Computed values

Cr3Ge2 (P-6m2), Si substituting for Ge (3-fold site), 1 in 12 by PBEsol -> average DOS within approximately ±0.4 eV of the Fermi level 0.783 states/eV per atom
ordered TaS<sub>0.5</sub>Se<sub>1.5</sub> (R3m, #160), 2D form, 2 layers by PBE+D3(BJ) -> calculated VBM–CBM gap 0.00 eV
tetragonal rutile VO<sub>2</sub>(001), 7.0 Å film by PBEsol -> surface energy 1.44 J/m²
ordered W<sub>0.5</sub>Mo<sub>0.5</sub>S<sub>2</sub> (P-6m2, #187), tungsten-site vanadium, 1 in 4 by r2SCAN+D3(BJ) -> substitutional energy -0.22 eV
PbSiCS (R3m, #160) by r2SCAN (remark: doubtful) -> directional harmonic mean hole mass ⟨1/m<sub>h</sub>*⟩⁻¹ 0.786 m_0
WNb(010) (Cmmm, #65), 6.8 Å film by PBEsol+SOC -> work function Φ 4.78 eV
CSi<sub>3</sub> (P-4m2, #115), point defect Al<sub>Si</sub> (next to 2 C), 1 in 24 by GFN1-xTB (tight binding) -> average DOS within approximately ±0.4 eV of the Fermi level 0.189 states/eV per atom
Cd₃SSeTe (Imm2) by PET-OMAD-S (machine-learned potential) -> mean atomic volume 28.8 Å^3/atom
GaInAsSb(11-20) (P3m1, #156), 8.7 Å film by LDA -> EA 4.26 eV
InScO<sub>3</sub> (R3c, #161) by PBEsol -> static dielectric constant κ 16.5
ordered Mg<sub>0.5</sub>Zn<sub>0.5</sub>Te(11-20) (P3m1, #156), 8.8 Å film by PBE+D3 -> ionisation energy 5.58 eV
TaMoN2 (P-3m1), (10-10) surface, 7.5 Å film by vdW-DF -> average DOS within approximately ±0.2 eV of the Fermi level 0.453 states/eV per atom
Zn<sub>3</sub>HgCdS<sub>5</sub> (R3m, #160) by PBEsol (remark: without LO-TO splitting) -> highest Γ-point phonon frequency 340 1/cm
ZrSiO4 (F-43m), (110) surface, 8.8 Å film by PW91 -> ionisation energy 5.85 eV
WNbS2Se2 (P3m1), neutral Se-on-S antisite (next to 3 Nb), 24-atom cell, from the pure elements by PET-MAD-S 1.6 (machine-learned potential) (remark: doubtful: it includes the strain energy of another functional's geometry) -> defect formation energy 0.51 eV
Ga<sub>3</sub>ZnAg<sub>8</sub>Li<sub>4</sub> (Pm-3m, #221) by PBEsol (remark: doubtful: the k-mesh, or the interpolation on it, may be too coarse) -> average DOS within approximately ±0.4 eV of the Fermi level 0.226 states/eV per atom, ΔH<sub>mix</sub> relative to LiAg<sub>2</sub>Ga (Fm-3m) and LiAg<sub>2</sub>Zn (Fm-3m) -3.404 meV/atom